HSE06 predicts that NbRu2Cu [P4/mmm] has a D(E) averaged from about 0.2 eV below to about 0.2 eV above EF of 0.620 states/eV per atom, an average electron speed at the Fermi level of 4.754 10⁵ m/s, a Hill shear modulus of 110.5 GPa, an isotropic Young's modulus in the Voigt–Reuss–Hill (VRH) scheme of 290.1 GPa, an elastic tensor component C11 of 381.1 GPa and an elastic tensor component C12 of 146.9 GPa.
OFR2 gives RbCO₃ [R3̄c] (-3.6% biaxial strain in the (11-20) plane) a calculated band-gap energy of 0.0 eV.
PBEsol predicts that BeCd₂Te₃ (beryllium cadmium telluride) [P3m1] (+2.4% biaxial strain in the (0001) plane) (remark: without LO-TO splitting) has a highest Γ-point phonon frequency of 470 cm⁻¹.
OFR2 predicts that BaCa2MgO [P4/mmm] has a D(E) averaged from about 0.2 eV below to about 0.2 eV above EF of 0.521 states/eV per atom.